Mn₂NF (R-3m, rhombohedral), Cl_F, substituted fraction x = 1/7 by r²SCAN+rVV10 (remark: not the ground state; doubtful) => substitution energy E_sub 2.0 eV
GaAlN₂ (Pmc2₁, orthorhombic), Ge_Ga, substituted fraction x = 1/8 by GGA-PBE => substitution energy E_sub 2.6 eV
Sn₂PbSi (P2₁/m, monoclinic), As_Pb, substituted fraction x = 1/8 by PET-MAD-S 1.6 (machine-learned potential) => substitution energy E_sub -0.2 eV
W₃GeSi₅ (Fmm2, orthorhombic), Zr_W (next to 1 Ge and 9 Si), substituted fraction x = 1/9 by r²SCAN+SOC (remark: doubtful: it includes the strain energy of another functional's geometry) => substitution energy E_sub 0.1 eV
Ge₃C (P-3m1, trigonal), As_Ge (next to 4 Ge), substituted fraction x = 1/24 by PET-OMAD-S (machine-learned potential) => substitution energy E_sub 0.2 eV
TiMoS₂Te₂ (P3m1, trigonal), Sc_Ti, substituted fraction x = 1/4 by rev-vdW-DF2 => substitution energy E_sub -0.5 eV
Pb2CuTeO6 (I4/m), N substituting for O (1-fold site), 1 in 30 by GGA-PBEsol => substitution energy E_sub 4.4 eV
ditantalum pentoxide (Cmmm, orthorhombic), P_O (site 1 of 3), substituted fraction x = 1/20 by LAK (remark: doubtful: it includes the strain energy of another functional's geometry) => substitution energy E_sub 8.3 eV